DFT results

| compound | space group | case | method | remark | result | experimental value |
|---|---|---|---|---|---|---|
| zirconium titanium nitride ZrTi5N6 | #12 | +1.2% uniaxial strain along [010] | PET-OMAD-S (machine-learned potential) | - | atomic volume 10 Å³/atom | - |
| gallium aluminum antimonide Ga2Al3Sb5 | #44 | -1.5% biaxial strain in the (100) plane | rSCAN | - | electron band mass 0.17 m0 | - |
| Nb2CAs MAX phase | - | -1.5% biaxial strain in the (0001) plane | LDA | - | density of states within about 0.2 eV of the Fermi energy 0.382 states/eV per atom | - |
| sodium cadmium telluride Na2Cd3Te4 | #215 | at 1 GPa | rSCAN | - | theoretical minimum vertical band gap 1.397 eV | - |
| 4H-CdI2 | - | - | LDA | - | shear modulus (VRH average) 11.07 GPa; E_Hill 28.39 GPa; ΔE (vs. R-3m phase) -0.01 meV atom⁻¹ | CdI2 (CdI2 type, P-3m1): shear modulus = 8.51 GPa (298 K, Hill average from single-crystal constants, Brillouin scattering) |
| Pt3CoGe2Si2 | Pm | - | PBE | doubtful: it includes the strain energy of another functional's geometry | ΔH_f -0.5 eV per atom | - |
| Ga4Hg11P4Cl16 | #12 | +2% uniaxial strain along [001] | r2SCAN+D4 | - | electron band mass 0.62 m0 | - |
| kappa-phase NiMo4Hf9 | - | - | PBE | - | atomic volume 20 Å³/atom | - |